Computed values

- LaIr2Zn2 [I4/mmm]: HSE06 K_0 117 GPa
- V4Fe2NiPtSn4 [I-4]: HSE06 K_0 168 GPa
- Pb2CdSnS4 [R-3m]: PBEsol K_0 66 GPa
- PdFe8Pt3 [P2/m]: r2SCAN K_0 192 GPa
- ZrRh [Pm-3m]: PBEsol K_0 181 GPa
- TaFe2B4 [Immm]: PET-OMat-S (machine-learned potential) K_0 262 GPa
- Sr6SnSiNF [F-43m]: r2SCAN K_0 42 GPa
- YPt2Ni [P4/mmm]: r2SCAN K_0 167 GPa
- NbMoGa6 [P4/mmm], same cell size and shape as NbMoAl6: r2SCAN K_0 141 GPa
- InHfZr2N4 [P2/m]: SevenNet-l3i5 (machine-learned potential) K_0 216 GPa
- CuIn3Sb2S2 [P-4m2]: PET-OMAD-S (machine-learned potential) K_0 53 GPa
- TiAg3 [I4/mmm]: LDA K_0 143 GPa
- Mg2Sc2Mn [I4/mmm]: PBEsol K_0 59 GPa
- In5C3N [P63mc]: PBEsol K_0 111 GPa
- H2Mn2O3 [P-3m1]: rev-vdW-DF2 (remark: not the ground state) K_0 55 GPa
- La2RhPdB2N2 [P-4m2]: PBEsol K_0 172 GPa